1. HfO8Ta3 [I4/mmm, #139]: MACE-MPA-0 (machine-learned potential) modulus of rigidity (Hill average) 74.55 GPa, Young's modulus (Voigt–Reuss–Hill average) 206.6 GPa, maximum zone-centre phonon frequency ω_max of the modelled cell 607.8 cm-1
2. Ba3Zr2SnO9 [P-3m1]: rigid-ion Morse (force field) modulus of rigidity (Hill average) 98.55 GPa, Young's modulus (Voigt–Reuss–Hill average) 247.8 GPa, maximum zone-centre phonon frequency ω_max of the modelled cell 896.9 cm-1, mixing energy relative to BaSnO3 and BaZrO3 in the Pm-3m structure -0.200 meV atom⁻¹, ν_VRH 0.257, polycrystalline P-wave velocity 6.791 km/s
3. Hf2TaW2C5 [C2/m]: PET-OMat-S (machine-learned potential) modulus of rigidity (Hill average) 173.6 GPa, Young's modulus (Voigt–Reuss–Hill average) 432.1 GPa, maximum zone-centre phonon frequency ω_max of the modelled cell 692.2 cm-1, ν_VRH 0.245, polycrystalline P-wave velocity 6.042 km/s, v_t (polycrystal) 3.514 km/s
4. PdNi [Pmmn]: EAM (force field) modulus of rigidity (Hill average) 43.73 GPa, Young's modulus (Voigt–Reuss–Hill average) 120.1 GPa, ν_VRH 0.373, polycrystalline P-wave velocity 4.551 km/s, v_t (polycrystal) 2.048 km/s, Debye temperature from elastic constants 291.3 K
5. AsCsFe2Si [I4mm, #107]: MACE-MPA-0 (machine-learned potential) modulus of rigidity (Hill average) 24.54 GPa, Young's modulus (Voigt–Reuss–Hill average) 61.33 GPa, second-order elastic constant C11 75.53 GPa, second-order elastic constant C12 23.54 GPa, second-order elastic constant C13 30.01 GPa, second-order elastic constant C33 52.62 GPa
6. Cd2Se2Te3Zn3 [R3m, #160]: Stillinger-Weber (force field) modulus of rigidity (Hill average) 24.67 GPa, Young's modulus (Voigt–Reuss–Hill average) 64.36 GPa, second-order elastic constant C11 85.33 GPa, second-order elastic constant C12 37.44 GPa, second-order elastic constant C13 37.29 GPa, second-order elastic constant C33 100.8 GPa
7. HfPtSi2 [Pmn21, #31]: PET-OMAD-S (machine-learned potential) modulus of rigidity (Hill average) 61.94 GPa, Young's modulus (Voigt–Reuss–Hill average) 166.2 GPa
8. LiZnP [F-43m]: PET-OMAD-S (machine-learned potential) modulus of rigidity (Hill average) 54.09 GPa, Young's modulus (Voigt–Reuss–Hill average) 128.3 GPa, second-order elastic constant C11 130.6 GPa, second-order elastic constant C12 36.97 GPa, second-order elastic constant C44 59.57 GPa, ν_VRH 0.186